Simulation summary

* Pt(111)/wz-Al0.67Sc0.33N(0001)/Pt(111) heterostructure under short-circuit conditions, 8 cation planes thick, ordered alloy with zigzag chains of the rarer cation, fcc Pt strained to fit the film, abrupt single-domain model, with Si in place of all the outermost cations at its top interface, polarized away from the top interface: PBEsol with a finer k-mesh on r²SCAN+rVV10 geometries (remark: the same calculation in HSE06 missed its lab check) Schottky barrier for electrons Φ_Bn (P away from the contact) 1.43 eV, electron SBH at the interface on the head side of the polarization vector 1.77 eV, hole SBH at the interface on the tail side of the polarization vector 1.27 eV, p-type Schottky barrier with polarisation pointing towards the interface 0.93 eV
* amorphous InGaZnO4 with 6.9 OH groups/nm², adsorbed product of the step O-H* + SiH3(NiPr2) → O-SiH3* + HNiPr2, coverage 0.86 per nm²: r²SCAN on r²SCAN+rVV10 geometries (remark: one small patch, and a learned potential made the glass; the surface is metastable, as it has a lower form; the product may have lower forms) vacuum level (VL) shift due to the adsorbate, referenced to the adsorbate-free surface 0.04 eV
* gaseous ZnEt(tBu), name: (tert-butyl)(ethyl)zinc: binary-encounter-Bethe (BEB) theory on Hartree-Fock orbitals with an ωB97M-V threshold (remark: not checked against measurements) 70 eV total electron ionisation (EI) cross-section 19.4 Å², 100 eV total electron ionisation (EI) cross-section 18.9 Å², 200 eV total electron ionisation (EI) cross-section 15.3 Å², 500 eV total electron ionisation (EI) cross-section 9.21 Å², 1000 eV total electron ionisation (EI) cross-section 5.70 Å²
* a 4-atom Ag cluster on Cu(111), unreacted with the surface: r²SCAN+rVV10 (remark: this method missed its lab check) energy of the heaped or upright form less the flat-lying form 0.74 eV
* 5-atom Ag cluster on Ru(0001), with a full layer of H in fcc hollows, lowest flat-lying form: r²SCAN+rVV10 shortest Ag-Ag distance in the cluster 2.74 angstrom, distance to the nearest surface H atom 2.08 angstrom, sum of the Bader charges of the cluster atoms 0.66 e, total Hirshfeld spin moment of the cluster 0.0 μ_B, adhesion energy relative to the free cluster frozen in its supported geometry (positive = bound) 5.01 eV
* SiFCH3(a) → SiCH3(a) + F(a) on the Si-terminated (112) face of the tetragonal polymorph of WSi2: harmonic transition-state theory on optB88-vdW//rev-vdW-DF2 (remark: the same calculation in rev-vdW-DF2 missed its lab check on barriers; the surface itself rearranges; a lower minimum than the products' lies just after the saddle) log10 k_b (s⁻¹ per site, unit coverages) at 300 °C 4.0
* amorphous oxide with a metal composition of In:Ga:Zn = 2:2:1, 14 Zn atoms, defect-free, quenched sample 8: DFT-r2SCAN (remark: such values missed their lab check; a learned potential made the glass) site-averaged absolute value of C_Q for ⁶⁷Zn (all Zn sites) 21.7 MHz, mean absolute ⁶⁷Zn C_Q of the 11 ZnO4 sites 21.3 MHz, mean absolute ⁶⁷Zn C_Q of the 3 ZnO5 sites 23.0 MHz
* gaseous TiC10H27N3Si in the saturated vapor over solid Ti2(C6H15NSi)2(NMe2)4 (C6H15NSi has SMILES CC[Si]([N-2])(CC)CC), molecular crystal, space group P21/c, 2 formula units per primitive cell: PBE0-D4//rev-vdW-DF2 (remark: the same calculation in rev-vdW-DF2 missed its lab check on differences between like compounds; melting and decomposition are ignored; this method overstates metal-organics' vapor pressures, on average over tenfold) mole fraction at T(P_vap = 1 Torr) 4.4e-19
* gaseous MoF, name: molybdenum monofluoride: B2GP-PLYP-D3(BJ)//ωB97X-D3(BJ) (remark: not checked against measurements; a ground state's spin is unsure) adiabatic electron affinity E_ea 0.79 eV, vertical detachment energy of the anion 0.81 eV
* the gas-phase dissociative electron attachment e⁻ + AlH2Br → AlH2⁻ + Br: B2GP-PLYP-D3(BJ)//ωB97X-D3(BJ) (remark: not checked against measurements) thermochemical threshold at 0 K 3.47 eV
* TiN in Fm-3m, B trapped at a vacancy of N: DFT-r2SCAN (remark: not checked against measurements) log₁₀(N_vac/N_host) for a trapped B fraction of 0.5 at T = 100 °C -78.3, log₁₀(N_vac/N_host) for a trapped B fraction of 0.5 at T = 400 °C -43.1, log₁₀(N_vac/N_host) for a trapped B fraction of 0.5 at T = 800 °C -26.8
* Si0.5Ge0.5(100)-(2×1), one H per dimer atom, with 3.3 HCl nm⁻² adsorbed, 1.23 nm² cell: r²SCAN+rVV10 (remark: a rebuilt layer, which a real surface needn't reach; from a provisional projection; one random arrangement of the alloy) mean ICOHP of the intact back bonds to Ge, Si before the modification (surface Ge bonded to 1 H of the added atoms) -5.26 eV, mean ICOHP of the intact back bonds to Ge, Si after the modification (surface Ge bonded to 1 H of the added atoms) -5.41 eV
* amorphous oxide with a metal composition of In:Ga:Zn = 1:3:6, Zn atom (bonded to 4 O at 1.92 to 2.00 Å), defect-free, quenched sample 1: DFT-r2SCAN (remark: such values missed their lab check; a learned potential made the glass; the sign means little, as η is near 1) ⁶⁷Zn quadrupole coupling constant (C_Q) -10.7 MHz, electric field gradient asymmetry parameter 0.93
* H adatom on Al/Ni-terminated NiAl(110) at an initial O coverage of 10.7 nm⁻², 0.94 nm² cell: rev-vdW-DF2 (remark: the surface itself rearranges) d(H_ads–Ni_surf), shortest 1.63 angstrom
* InN in #186, growth-type intrinsic stacking fault (I1) on (0001): PBEsol on r²SCAN geometries (remark: not checked against measurements) fault energy per unit area 34.4 mJ/m²
* an isolated pair of neutral Be and C atoms, lowest electronic state found, head-on collision, by centre-of-mass energy: scalar-relativistic LDA (remark: not checked against measurements) turning-point distance for a collision energy of 1000 eV 0.1579 angstrom, turning-point distance for a collision energy of 3000 eV 0.0754 angstrom